DFT results

Formula & Space group & experiment & Functional & Result \\
\hline
Cs2TiS3 & I4mm, #107 & - & r²SCAN & volumetric mass density 3.35 g/cm^3; atomisation energy per atom 3.92 eV/atom \\
Ba(N3)2 & P21/m, #11 & static permittivity 7.7 & HSE & static dielectric constant κ 8 \\
TiNb & Pm-3m, #221 & - & r²SCAN & E_f 0.1 eV/atom \\
LaAcF6 & Fm-3m, #225 & - & r²SCAN & E_f -4.2 eV/atom \\